First-principles data

crystal, space group, theory, remark, result
HfPtZn11, "C2/m, No. 12", DFT-r2SCAN, -, calculated electronic band gap E_g with SOC included 0.00 eV
Hf4Al11Si, "Pmmm, No. 47", DFT-r2SCAN, -, "optical dielectric constant (real part, 633 nm) -0.12; imaginary part of the dielectric function at 633 nm 33"
RuRhSn4, "I4/mcm, No. 140", DFT-r2SCAN, -, Sn-site V_zz -9.60 ×10²¹ V/m²; EFG asymmetry parameter η at the Sn site 0.65
Eu2Co12P7, "P-6, No. 174", DFT-r2SCAN, "metallic, and in good metals electrons carry most of the heat", K/G 1.70; longitudinal speed of sound 6.37 km s⁻¹; transverse acoustic velocity 3.66 km s⁻¹; mean sound velocity v_m 4.07 km s⁻¹; Debye temperature 528 K; theoretical minimum κ_L 1.4 W/m-K
Li5NCl2, "R-3m, No. 166", DFT-r2SCAN, -, elastic tensor component C11 89.2 GPa; elastic tensor component C12 24.6 GPa; elastic tensor component C13 15.4 GPa; elastic tensor component C33 75.7 GPa; elastic tensor component C44 25.8 GPa; elastic tensor component C14 -0.9 GPa
Ba2Pd3Ga2, "C2/m, No. 12", DFT-r2SCAN, -, Ga 4p PDOS per atom integrated over occupied states 2.4; mean energy of the filled gallium 4p states measured from the Fermi level -2.46 eV
Tl2OsBr4F2, "C2/m, No. 12", r2SCAN+rVV10, -, size of the spin moment per osmium atom with spin-orbit interaction included 0.89 μ_B
TiPd2Au2, C2/m, DFT-r2SCAN, -, reflectivity (450 nm) 63 %; reflectivity (550 nm) 57 %; reflectivity (633 nm) 56 %; reflectivity (650 nm) 57 %
EuAl3AmO7, "Cmm2, No. 35", DFT-r2SCAN, -, Eu local moment 6.49 μ_B; Am local moment 5.79 μ_B
Ba2CeUO6, "I4/m, No. 87", r2SCAN+U, -, energy above the convex hull 7 meV atom⁻¹; crystallographic density D_x 7.14 g/cc
Cs2Hg5, C2/m, DFT-r2SCAN, -, wavelength of the reflectance dip 700 nm; reflectance at the dip 29 %
RbInHfF6, P-31c, DFT-r2SCAN, -, electron mass m* in the basal (ab) plane 3.2 m_e; effective mass of electrons along the crystallographic c axis 0.26 m_e
Eu6SeO12, "R-3, No. 148", DFT-r2SCAN, -, electron effective mass for density of states calculations 5.0 m_e; CB effective density of states at 300 K 2.8e+20 cm^-3; energy separation to the next conduction band of the same spin 0.02 eV; energy distance to the bottom of the conduction band of opposite spin 1.67 eV; hole effective mass m_h* 7.9 m_e; density of states effective mass of holes 8.1 m_e
NiTi4O4(PO4)4, "P21/c, No. 14", r2SCAN+U, -, magnetization 0.13 T
ZrRhCu2, "I4/mmm, No. 139", DFT-r2SCAN, -, formation enthalpy -0.45 eV per atom
K5LiO2S, "P4/mmm, No. 123", r2SCAN+rVV10, -, effective mass of electrons 0.53 m_e